formula & space group & system & theory & result \\
\hline
Sr₆BiFe(BO₃)₆ & R3̄ & absolute temperature 300 K & r2SCAN+U & lattice thermal conductivity 1.4 W/(m K); isotopically pure lattice thermal conductivity 1.4 W/(m K); lattice thermal conductivity in 100 nm grains 1.2 W/(m K); lattice thermal diffusivity 0.61 mm²/s; isochoric heat capacity 2.28 MJ/(m³ K); heat capacity weighted anharmonic linewidth percent of frequency 4.0 \\
SrAu2S4 & I41/a & - & r²SCAN & vibrational free energy (50 K) 36 meV/atom; vibrational free energy (100 K) 32 meV/atom; vibrational free energy (200 K) 14 meV/atom; vibrational free energy (298 K) -15 meV/atom; vibrational free energy (600 K) -144 meV/atom; vibrational free energy (1000 K) -375 meV/atom \\
Pt₂Te₃ & R3̄m & - & r²SCAN & resistivity rise at 300 K 0.35 % per K; resistivity at 77 K 5.2 μΩ cm; resistivity of 8nm wire along best of three axes at 300 K 44 μΩ cm; current weighted mean free path at 300 K 12 nm; Drude lifetime at 300 K 18 fs; electronic thermal conductivity by Wiedemann Franz at 300 K 27 W/(m K) \\
Sc₂Se₃ & R3̄ & electrons as charge carriers & HSE06+SOC & Seebeck coefficient at 600 K (doping 1e+18 per cm³) -723 μV/K; Seebeck coefficient at 600 K (doping 1e+19 per cm³) -524 μV/K; Seebeck coefficient at 600 K (doping 1e+20 per cm³) -325 μV/K; Seebeck coefficient at 600 K (doping 1e+21 per cm³) -124 μV/K \\